| Crystal | Space group | Functional | Photon energy at which the direct absorption coefficient reaches 1 μm⁻¹ [eV] | Calculated onset–gap separation (E<sub>onset</sub> − E<sub>gap</sub>) [eV] | Photon energy at which the direct absorption coefficient reaches 10 μm⁻¹ [eV] | α<sub>direct</sub> at λ = 589 nm [per μm] | Ideal solar cell efficiency for a 0.5 μm thick absorber with direct absorption only [%] |
|---|---|---|---|---|---|---|---|
| C<sub>7</sub>H<sub>7</sub>NO<sub>5</sub>S | No. 2 | r2SCAN+rVV10 shifted to the HSE06 gap | 3.85 | 0.08 | 3.90 | 0.00 | 0.2 |